compound & symmetry & case & functional & remark & calculated band gap [eV] & experiment \\
\hline
ordered CdSnAs$_{0.5}$PSb$_{0.5}$ & C2, #5 & - & HSE06 & - & 0.58 & - \\
ZrAg$_{2}$Cl$_{6}$ & R$\bar{3}$, #148 & +1% equibiaxial strain in (0001) & HSE06+D3(BJ) & - & 4.08 & - \\
TiMoCu2Ge4 & P4mm & - & HSE06 & - & 0.00 & - \\
Hf$_{3}$FeMn$_{2}$Sb$_{6}$ & P$\bar{3}$1m, #162 & - & AM05 & - & 0.00 & - \\
ordered Mg$_{0.4}$Hg$_{0.2}$Zn$_{0.4}$Se & R3m, #160 & in the Mg$_{2}$HgZn$_{2}$S$_{5}$ lattice & PBEsol+U & - & 0.92 & - \\
zinc tin antimonide (ZnSnSb$_{2}$) & I$\bar{4}$2d, #122 & under biaxial strain of +1.5% in the (110) plane, other dimensions fixed & HISS & - & 0.65 & unstrained ZnSnSb2 (chalcopyrite, I-42d): band gap = 0.4 eV (298 K) \\
GaSnCsF$_{6}$ & P1, #1 & under uniaxial strain of -2.4% in the [001] direction & CAM-B3LYP & doubtful: this method may have relaxed the cell to another structure than the given one & 8.60 & - \\
zinc silicate phase II & - & at a pressure of 9 GPa & PBEsol & - & 3.02 & Zn2SiO4 (willemite, R-3) at ambient pressure: band gap = 5.4 eV \\